{"compound": "Ba6 O8 Ti1", "space_group": "Fm-3m", "method": "PBEsol", "remark": "doubtful: two programs disagree under PBEsol", "average electron effective mass [mₑ]": 0.63}
{"compound": "Cl6 Cs1 V1", "space_group": "C2/m", "method": "r2SCAN", "remark": "doubtful", "average electron effective mass [mₑ]": 2.10}
{"compound": "S3 Se1 Si4", "space_group": "P1", "method": "r2SCAN+rVV10", "average electron effective mass [mₑ]": 0.32}
{"compound": "Pt4 S5 Se5 Zr1", "space_group": "Cm", "system": "two-dimensional crystal, 1 layer thick", "method": "r2SCAN+D3(BJ)-ATM", "average electron effective mass [mₑ]": 0.58}
{"compound": "Bi1 Cl6 Cs1 Pb1", "space_group": "P312", "method": "PBEsol+D3(BJ)", "average electron effective mass [mₑ]": 0.87}
{"compound": "As1 Ca1 O8 P1 Zr1", "space_group": "Cm", "method": "HSE06", "average electron effective mass [mₑ]": 1.18}
{"compound": "zirconia", "space_group": "Pbcn", "method": "LDA", "average electron effective mass [mₑ]": 1.38}
{"compound": "Ca1 P1 S3", "space_group": "R-3", "system": "two-dimensional crystal, 4 layers thick", "method": "rVV10", "average electron effective mass [mₑ]": 0.70}
{"compound": "F12 Pb1 Pt2 Sr1", "space_group": "R-3m", "method": "r2SCAN", "remark": "doubtful", "average electron effective mass [mₑ]": 1.41}
{"compound": "Ca3MgC6", "space_group": "Pm", "method": "PBEsol", "average electron effective mass [mₑ]": 0.83}
{"compound": "Al2 Nb1 O8 Ta1", "space_group": "P2", "method": "mBJ", "average electron effective mass [mₑ]": 2.77}
{"compound": "Rb2MnHgCl6", "space_group": "Fm-3m", "method": "HISS", "remark": "not the ground state", "average electron effective mass [mₑ]": 0.30}